Simulation summary

Q: What does transition-state theory on r2SCAN+rVV10 (no better than guessing on published processes) give for the initial uptake of tetrakis(tert-butoxo)hafnium after the inhibitor acetylacetone (enol) (100 Pa; a layer with a one-molecule gap in each cell wherever it stays) on bare Ru(0001) versus amorphous HfO2 with 6.7 OH per nm² (precursor at 10 Pa) (remark: this method missed its lab check on sticking probabilities; first steps on ideal surfaces, not a film's selectivity; one patch of a glass that a learned potential made; the limits are for a further step that takes 1 s or no time; this approach missed its lab check on selectivity; uptake on HfO2 is rough; uptake on Ru(0001) may be too high)?
A: The lower limit of log10 of the uptake rate on Ru(0001) over that on HfO2 (150 °C) is 21.3 and the upper limit of log10 of the uptake rate on Ru(0001) over that on HfO2 (150 °C) is 22.5.